{"compound": "gas-phase dissociative ionization e⁻ + Ta(O)Me3 → Ta(O)Me2 + CH3⁺ + 2 e⁻", "method": "CCSD(T)//ωB97X-D3(BJ)", "remark": "not checked against measurements", "thermochemical threshold energy at 0 K [eV]": 13.28}
{"compound": "Y-doped tetragonal (P42/nmc) Hf₀.₅Zr₀.₅O₂ with Y on 12.5% of cation sites and compensating vacancies on 3.12% of O sites", "system": "-2% biaxial strain relative to the polar phase's (001) plane, lowest-energy orientation for this phase, one Hf₁₄Zr₁₄Y₄O₆₂ SQS cell", "method": "r2SCAN+rVV10", "effective coordination number of Y": 7.8, "mean bond length of Y [Å]": 2.313, "effective coordination number of Hf": 6.6, "mean bond length of Hf [Å]": 2.128, "effective coordination number of Zr": 6.8, "mean bond length of Zr [Å]": 2.149}
{"compound": "elementary step SiH₄* → SiH₃* + H* on Si-terminated MoSi₂(101̄1) (hexagonal phase)", "method": "harmonic transition-state theory on RPBE//rev-vdW-DF2", "remark": "the saddle is mainly another motion than the bond's breaking; the reactant is unbound in this method, so this means little", "log10 of the forward rate constant in s⁻¹ (200 °C)": 7.6, "log10 of the forward rate constant in s⁻¹ (300 °C)": 8.3, "log10 of the forward rate constant in s⁻¹ (400 °C)": 8.8}
{"compound": "AlN", "space_group": "P63mc", "system": "ordered alloy with S on 1 of 8 N sites, wurtzite structure, neutral Al8N7S cell of symmetry P3m1, in tension along [0001], other stresses relaxed", "method": "r2SCAN", "remark": "run without spin, though a magnetic state lies lower at the highest stress", "transverse strain (perpendicular to the load and to [2-1-10], at 1% tensile strain) [%]": -0.2, "transverse strain (perpendicular to the load and to [2-1-10], at 2.5% tensile strain) [%]": -0.5, "transverse strain (perpendicular to the load and to [2-1-10], at 5% tensile strain) [%]": -0.8, "transverse strain (perpendicular to the load and to [2-1-10], at 7.5% tensile strain) [%]": -1.1, "transverse strain (perpendicular to the load and to [2-1-10], at 10% tensile strain) [%]": -1.3, "transverse strain (perpendicular to the load and to [2-1-10], at 11.8% tensile strain) [%]": -1.4}
{"compound": "m-HfO₂", "system": "interstitial Ru atom (Ruᵢ), spin magnetic moments of 1 and 0 μB in charge states -1 and -2, respectively", "method": "DD-r2SCAN", "remark": "one charge is never the lowest (negative U); such barriers missed their lab check, and real ones can be far lower", "classical capture barrier from the configuration-coordinate curves (electron capture at charge -1) [eV]": 0.02, "Marcus capture barrier (electron capture at charge -1) [eV]": 0.02}
{"compound": "H⁻ + GeHF₂ dissociation channel of isolated GeH₂F₂⁻", "method": "ωB97M-V//ωB97X-D3(BJ)", "remark": "not checked against measurements", "dissociation energy at 0 K [eV]": 2.90}
{"compound": "Ce(Hf) substitutional point defect at the 180° domain wall with (010) wall plane in FE orthorhombic Pca2_1 HfO₂", "system": "same tetragonal distortion in both domains, no polar-layer offset, q = 0, defect at nonpolar parent coordinates (0, 0, 0), 53 Å² of DW per defect", "method": "r2SCAN on r2SCAN+rVV10 geometries", "remark": "not checked against measurements", "binding energy to the wall (positive if they attract) [eV]": 0.246, "size of its energy difference between the two domains [eV]": 0.000}
{"compound": "GeSi3", "space_group": "P-4m2", "system": "Ir on Ge's site, an ordered alloy", "method": "r2SCAN with HSE06 band edges", "remark": "such peaks were too low in GaN; this method missed its lab check on levels", "emission peak if radiative (hole capture at charge 0) [eV]": 0.36}
{"compound": "Si dangling bond (Si₂Ge back-bonds) near the interface of HfO₂/SiO₂ with Si₀.₅Ge₀.₅(001) strained to the Si lattice", "system": "0.6 Å into the Si0.5Ge0.5 from interface 4, the lower (001) face of Si0.5Ge0.5 against SiO2, total charge 0, reaction: Si• + H2 → Si-H + H", "method": "HSE06", "remark": "one path at one site in one model; the released atom ends up bonded, not free; more than one step, with one saddle converged; this method missed its lab check", "forward barrier [eV]": 1.02}
{"compound": "the aqueous cleavage of the Si-C bond of SiF3-CH3 (a cluster model of a low-k organosilicate) by F⁻", "system": "2 further explicit waters, etchant at 1 mol/L, associative path", "method": "ωB97M-V/SMD//B3LYP-D4", "remark": "this method missed its lab check", "electronic energy of the reactant complex relative to the separated reactants [kJ/mol]": -13.8, "electronic energy of the intermediate relative to the separated reactants (adduct) [kJ/mol]": -77.2, "electronic energy of the second transition state relative to the separated reactants (Si-O forms, Si-C breaks and H transfer) [kJ/mol]": 55.1, "electronic energy of the product complex relative to the separated reactants [kJ/mol]": -172.6}
{"compound": "BN", "space_group": "F-43m", "system": "Sb on B's site, charge +2", "method": "PBEsol", "remark": "from a small supercell, whose images affect the defect strongly", "on-site force constant of Sb (in any direction) [eV/Å²]": 52.8}
{"compound": "Σ55 (756)[11-2] symmetric tilt grain boundary in fcc Ir", "method": "r2SCAN", "shortest Ir-Ir distance [Å]": 2.52}